Calculated properties

Formula; Symmetry; Method; Remark; Result
Ca1 In1 P1; P4/nmm; r2SCAN+rVV10; -; "electrons per atom (filled shells, In 5s) 1.2; band centre from the Fermi level (filled shells, In 5s) -5.22 eV; electrons per atom (filled shells, In 5p) 1.9; electrons per atom (filled shells, P 3p) 4.5; band centre from the Fermi level (filled shells, P 3p) -1.56 eV"
Li3Cu2Br6; R-3m; HSE06; -; calculated band gap 0.0 eV
Na2CuPd2O6; C2/m; r2SCAN shifted to the HSE06 gap; -; "refractive index at 589 nm (perpendicular to the ab plane) 2.15; refractive index at 589 nm (along a) 2.64; refractive index at 589 nm (along b) 2.68"
Mg1 O3 S1; R3̄; r2SCAN; -; "elastic constant (C11) 130 GPa; elastic constant (C12) 53.9 GPa; elastic constant (C13) 51.2 GPa; elastic constant (C33) 135 GPa; elastic constant (C44) 48.0 GPa; elastic constant (C14) -16.8 GPa"
Zr2CoIr; Amm2; r2SCAN; -; "mean Bader basin volume (Zr) 14.0 Å³; mean Bader basin volume (Co) 18.2 Å³; mean Bader basin volume (Ir) 24.1 Å³"
Cs1 Pd1 Se1; C2/m; HSE06; -; calculated band gap 0.0 eV
Cs3Sn2I5Cl2; I4/mmm; r2SCAN+rVV10; -; "energy above hull 64 meV/atom; cohesive energy 2.91 eV/atom; density 3.98 g/cm³; formation energy with spin-orbit coupling -1.302 eV/atom"
Ca4 Cu1 Rh1; C2/c; r2SCAN; -; "electrons per atom (filled shells, Rh 4d) 9.0; band centre from the Fermi level (filled shells, Rh 4d) -1.93 eV; electrons per atom (filled shells, Cu 3d) 9.9; band centre from the Fermi level (filled shells, Cu 3d) -2.87 eV"
Ag2 Fe1 O6 Sb1; P2₁/c; HSE06; -; calculated band gap 1.6 eV
C1 Dy1 F2 Sm1; P3m1; HSE06; 4f levels left out; calculated least direct gap 1.92 eV
Ba1 Mg6 Sn2; P4/mmm; r2SCAN; -; "nearest neighbours (Mg–Sn) 2.91 Å; nearest neighbours (Mg–Mg) 3.17 Å; nearest neighbours (Ba–Sn) 3.69 Å"
Mg1 Zn1 Zr4; P4/mmm; r2SCAN; -; "mean Bader charge (Mg) 0.92 e; mean Bader charge (Zr) 0.14 e; mean Bader charge (Zn) -1.22 e"